First-principles data

TiZrSrBaO6 (space group P4_2/mmc) by HSEsol => theoretical energy gap 3.80 eV
Ni6Ir2GeSi7 (space group Pm), (001) plane strained biaxially by -1% by r²SCAN => longest Ir–neighbour distance in the first coordination sphere 2.907 Å, out-of-plane strain normal to (001) 1.042 %